## monoclinic PtSnHf2S8 in P2/m, -0.8% uniaxial strain along [100]
PBE+D3(BJ) results
cell length a: 6.183 Å
lattice parameter b: 3.611 Å
cell length c: 11.23 Å
density: 6.140 g cm⁻³
mean distance to the closest neighbouring atom: 2.475 Å
min. Hf–1NN distance: 2.521 Å

## monoclinic ordered NiGe0.25Si0.75 in Pm
PBEsol results
cell length a: 5.135 Å
lattice parameter b: 3.394 Å
cell length c: 5.569 Å
density: 6.703 g cm⁻³
mean distance to the closest neighbouring atom: 2.277 Å
cell angle beta (conventional cell): 90.06 deg

## Mg2CdZnS4 in P4mm
PBEsol results
cell length a: 3.686 Å
cell length c: 10.42 Å
density: 4.159 g cm⁻³
mean distance to the closest neighbouring atom: 2.553 Å
min. Zn–1NN distance: 2.500 Å
distance from Zn to its farthest first-shell neighbor: 2.606 Å

## orthorhombic Ga3PAsSb in Imm2
PBEsol results
cell length a: 4.057 Å
lattice parameter b: 4.058 Å
cell length c: 17.20 Å
density: 5.124 g cm⁻³
mean distance to the closest neighbouring atom: 2.455 Å
min. Ga–1NN distance: 2.406 Å